With r2SCAN, we obtain for the (100) surface of MnAuZn2 in I-4m2 (4.0 Å film) a N(E) within ~0.2 eV of EF of 0.518 states/eV per atom and a highest spin magnetic moment among all atomic sites of 4.397 Bohr magnetons.

With HSE06, we obtain for B8P2As2Bi3Sb in Pm, No. 6 a mixing enthalpy with respect to R3m B4PAsSb2 and R3m B4PAsBi2 of 1.355 meV/atom.

With HSE06, we obtain for the S_{As} defect in chalcopyrite CdSiAs2 in I-42d, No. 122 (substituted fraction x = 1/16) (remark: doubtful: a missing or small moment may come from starting with too little spin, or none) a theoretical largest eigenvalue gap in the neighborhood of the Fermi level of 1.101 eV and a theoretical electronic gap between occupied and empty levels of 0.000 eV. In experiments on undoped CdSiAs2 (chalcopyrite, I-42d), the band gap is 1.55 eV.

Calculations on the (111) surface of Ra2Sn in Fm-3m (9.8 Å film) with r2SCAN+SOC yield an electron affinity of 1.92 eV.

Calculations on ScPtNiGa in P6_3mc, No. 186 with r2SCAN yield a V/N of 15.7 Å^3/atom.

With r2SCAN, we obtain for a (100)-oriented surface of InGa4As2Sb3 in I-4m2, No. 119 (4.3 Å thick film) a mean NN distance of 2.514 angstrom, an extent of the slab's atomic coordinates along the surface normal of 3.626 angstrom and a shortest interatomic distance of 2.383 angstrom.

With r2SCAN, we obtain for a (110)-oriented surface of Au8Ag3Ga2 in Cmmm, No. 65 (13.9 Å thick film) a N(E) within ~0.2 eV of EF of 0.256 states/eV per atom.

With HSE06, we obtain for a neutral Ir vacancy in Zr2IrNi3Si4 in P-4m2 (40-atom cell) a N(E) within ~0.4 eV of EF of 0.264 states/eV per atom.

Calculations on the P_{Te} defect (site 1 of 3) in Pt3PdTe8 in C2/m, No. 12 (substituted fraction x = 1/24) with SG4 yield a N(E) within ~0.4 eV of EF of 0.401 states/eV per atom.

With r2SCAN, we obtain for a (100)-oriented surface of SrAu2SiSe4 in I222, No. 23 (6.6 Å thick film) an electron affinity of 3.18 eV.

With PET-OMAD-S (machine-learned potential), we obtain for Pd4CuAgSn8 in C2/m, No. 12 a formation energy per atom of -0.35 eV/atom.

With r2SCAN+SOC, we obtain for S substituting for N in Ca2PtAuN in P4/mmm (1 in 8) (remark: doubtful: it includes the strain energy of another functional's geometry) a ΔE_sub of -0.21 eV.

Calculations on FrRbK2Br4 in P2/m, No. 10 with r2SCAN yield a V/N of 41.2 Å^3/atom.

Calculations on In substituting for Sn in YNiSn in P31m (1 in 9) with r2SCAN yield a N(E) within ~0.4 eV of EF of 0.467 states/eV per atom.

With r2SCAN, we obtain for a (100)-oriented surface of TiRhPtZn in I-4m2, No. 119 (10.0 Å thick film) a mean NN distance of 2.611 angstrom, an extent of the slab's atomic coordinates along the surface normal of 8.531 angstrom and a shortest interatomic distance of 2.522 angstrom.

With PET-OMat-S (machine-learned potential), we obtain for ScPdCu4 in F-43m, No. 216 a V/N of 13.8 Å^3/atom.

Calculations on Nb12Al13Co in P2/m, No. 10 (dopants on mutually distant sites) with r2SCAN yield a N(E) within ~0.4 eV of EF of 0.541 states/eV per atom.

With r2SCAN+SOC, we obtain for the Re_{Au} defect in auricupride (AuCu3) (substituted fraction x = 1/8) a N(E) within ~0.4 eV of EF of 0.347 states/eV per atom.

With PBEsol+D3(BJ), we obtain for MgCdTeSe in Cc, No. 9 (remark: doubtful: it includes the strain energy of another functional's geometry) a formation energy per atom of -0.65 eV/atom.

With HISS, we obtain for the (101) surface of MgHf4In5 in P4/mmm (9.2 Å film) (remark: doubtful: it includes the strain energy of another functional's geometry) a surface energy γ of 1.51 J/m^2.

Calculations on Ir substituting for Pt in Pt2In3 in P-3m1 (1 in 12) with HSE06 (remark: doubtful: it includes the strain energy of another functional's geometry) yield a ΔE_sub of 0.82 eV.

With rev-vdW-DF2, we obtain for a (110)-oriented surface of Sr6GeN2 in C2/m, No. 12 (9.5 Å thick film) a theoretical E_gap of 0.00 eV.

Calculations on the Ba_{La} defect in double perovskite MgLa2GeO6 (substituted fraction x = 1/6) with PBEsol yield a ΔE_sub of 3.84 eV.

Calculations on BaSr3Pd2Au in R3m, No. 160 with r2SCAN yield a formation energy per atom of -0.55 eV/atom.

With HSE06, we obtain for a (100)-oriented surface of inverse trirutile WV2O6 (9.3 Å thick film) (remark: doubtful: the run may have ended in a false, metastable or unconverged electronic or spin state) an ionization energy of 6.59 eV.

Calculations on Ta substituting for V in VFe4AlSi2 in R-3m (1 in 4) with MS-PBEl (remark: doubtful: it includes the strain energy of another functional's geometry) yield a ΔE_sub of 0.65 eV.

Calculations on the Fe_{Rh} defect in MgRhPtAl in F-43m, No. 216 (substituted fraction x = 1/8) with r2SCAN (remark: doubtful) yield a N(E) within ~0.4 eV of EF of 0.326 states/eV per atom.

With r2SCAN+D3(BJ), we obtain for a 2D sheet of SbAt3 in R-3, No. 148 (1 layer thick) an electron affinity of 3.90 eV.

Calculations on a (100)-oriented surface of Nb2WMo4 in Fmm2, No. 42 (7.9 Å thick film) with PBEsol yield an electron work function of 4.03 eV.

With r2SCAN, we obtain for RbYIn2I6 in R3, No. 146 (remark: doubtful) an effective mass of electrons of 1.84 m_e.

With r2SCAN, we obtain for Cs2Ti2TeSe3 in P1 (remark: doubtful) an effective mass of electrons of 1.69 m_e.

With LDA, we obtain for a (11-20)-oriented surface of WTi2SiC4 in P3m1, No. 156 (6.5 Å thick film) an ionization energy of 4.02 eV.